Calculated properties

According to RPBE on rescaled r2SCAN geometries, a freestanding 1.2 nm (110) film of TiN [Fm-3m] ([001] transport, 8 ML slab, 300 K) (remark: not checked against measurements) has a Sharvin conductance per unit width of 15.4 G₀/nm, a ballistic electrical conductance divided by cross-section area of 0.985 ×10¹⁵ S/m², an area-normalized ballistic conductance relative to bulk of 0.896 and a fraction of bulk conductivity at the same constant scattering time of 0.660.

According to r2SCAN+rVV10, Se(SiMe3)2 adsorbed on bare Cu(111) (coverage 0.67 per nm², intact) (remark: this method missed its lab check; at best metastable, as a reacted form is lower in r2SCAN+rVV10) has an adsorption energy E_ads (negative = exothermic) of -1.23 eV.

At the rev-vdW-DF2 level, the reaction RuO(Cp)* → Ru(Cp)* + O* on Ru(10-15) (remark: this method missed its lab check) shows an activation barrier relative to the adsorbed reactant of 0.12 eV.

At the RPA+rSE@PBEsol//r2SCAN+rVV10 level, SiMe3(OMe) adsorbed on amorphous Si3N4 with 4.3 NH2 and 4.3 NH per nm² (associative (non-dissociative) adsorption at 0.86 nm⁻²) (remark: not checked against measurements; one small patch, and a learned potential made the glass; the surface is metastable, as it has a lower form) shows an adsorption energy E_ads (negative = exothermic) of -0.63 eV.